Computed values

We ran DFT (r2SCAN) on solute K atoms in trinickel silicide (Ni3Si) (space group Pm-3m) (rich limits from the elemental reference phases or the onset of spontaneous vacancy formation, neglecting secondary compound phases) (remark: this method missed its lab check; this route is in doubt) and found that its activation energy for Ni-vacancy-mediated diffusion at equilibrium under Ni-rich conditions, referenced to the most stable site is 4.02 eV and its equilibrium activation energy Q for diffusion via Ni vacancies in the Si-rich limit, measured from its lowest-energy site is 1.49 eV.